Computed values

1. 1:2 ordered perovskite Ba3MgNb2O9, hole-type charge carriers: r2SCAN + SOC peak thermoelectric power factor per relaxation time at 300 K 34 ×10¹⁰ W/(m K² s), peak thermoelectric power factor per relaxation time at 600 K 53 ×10¹⁰ W/(m K² s), peak thermoelectric power factor per relaxation time at 900 K 61 ×10¹⁰ W/(m K² s)
2. RbY(SeO3)2 (space group No. 62): r2SCAN vibrational free energy F_vib at T = 50 K 60 meV atom⁻¹, vibrational free energy F_vib at T = 100 K 56 meV atom⁻¹, vibrational free energy F_vib at T = 200 K 42 meV atom⁻¹, vibrational free energy F_vib at T = 298 K 19 meV atom⁻¹, vibrational free energy F_vib at T = 600 K -88 meV atom⁻¹, vibrational free energy F_vib at T = 1000 K -286 meV atom⁻¹